With HISS, we obtain for Mg3Ca (Fm-3m) (on the lattice of Mg3La) a DOS within ~0.2 eV of EF of 0.448 states/eV per atom and an average vF of 8.545 10⁵ m/s.
Calculations on Y2Ag2Se3S (Cm, monoclinic) (at 2 GPa) with DFT (PBEsol) yield a static relative permittivity of 15.0.
With HSE06 hybrid DFT, we obtain for Ca3MgO4 (Pmmm, orthorhombic) a theoretical minimum vertical band gap of 5.687 eV.
Calculations on Pt3S8 (R-3, rhombohedral) with DFT (PBEsol) yield a DOS within ~0.4 eV of EF of 0.502 states/eV per atom.
Calculations on CoC2N2S2 (C2/m) (at 1 GPa) with HSE06 hybrid DFT yield a magnetic moment of 0.43 μB/atom.
Calculations on Sc4Zr2Bi2ON (I4/mmm, tetragonal) with PBEsol+SOC yield a DOS within ~0.2 eV of EF of 0.874 states/eV per atom.
With HSE06 hybrid DFT, we obtain for In2SeS (P2/m) a unit cell dimension a of 4.935 Å, a lattice constant b of 4.043 Å, a lattice constant c of 10.78 Å, a crystallographic density Dx of 5.264 g/cc, an average distance from each atom to its closest neighbor of 2.561 Å and an interaxial angle β in the conventional cell of 91.38 °.
With DFT (PBEsol), we obtain for Fe2PtPd (P4/mmm, tetragonal) (under biaxial strain of +2.4% in the (001) plane) a magnetic moment of 1.67 μB/atom.